Within PW91, a sheet of ordered NaIn0.5Ga1.5O3 (remark: doubtful: it includes the strain energy of another functional's geometry) is found to have an enthalpy of mixing from the two-dimensional end members InGaO2 and NaGaO2 of the same structure type of -101.3 meV per atom.